Computed values

1. SrCaTi2O6 in P4/mmm, (1,1) superlattice: DFT-PBEsol calculated band gap 1.87 eV
2. Mg4NiPdAl2 in P-6m2, (3,3) superlattice: hybrid DFT (HSE06) calculated band gap 0.00 eV
3. BaCaSTe in P2_1/m: sX-LDA calculated band gap 1.76 eV
4. Sc2BiSb in P3m1, (2,2) superlattice: DFT-PBEsol calculated band gap 0.00 eV
5. Mn2CoNiSi2 in Pmc2_1, (1,1) superlattice: hybrid DFT (HSE06) calculated band gap 0.00 eV
6. Li2RuIrNi2Ga2 in P-4m2, (1,1) superlattice: vdW-DF2 calculated band gap 0.00 eV
7. MnCoFe6Pd2Ni2 in Pm, (2,2) superlattice: HSE12 calculated band gap 0.00 eV
8. Ti4NiPt in P4/mmm, (1,1) superlattice: hybrid DFT (HSE06) calculated band gap 0.00 eV
9. InAsSSe2 in P3m1: DFT (LDA) calculated band gap 0.40 eV
10. ZrRu2Ge2 in I4/mmm: DFT (r2SCAN) calculated band gap 0.00 eV
11. WB4 in Immm: DFT-PBEsol calculated band gap 0.00 eV
12. ZrTiNi2Pd2 in Cmmm, (1,1) superlattice: vdW-DF-cx calculated band gap 0.00 eV